First-principles data

Crystal  Space group  System  Functional  Remark  Energy relative to the P63mc ordering [meV/atom]
trigonal TiSiC$_{2}$  P3m1  ordering with P3m1 symmetry, 38% of pairs unlike  revPBE  doubtful: it includes the strain energy of another functional's geometry  -16.90
trigonal TaSiC$_{2}$  P3m1  ordering with P3m1 symmetry, 12% of pairs unlike  SevenNet-0 (machine-learned potential)  -  -44.80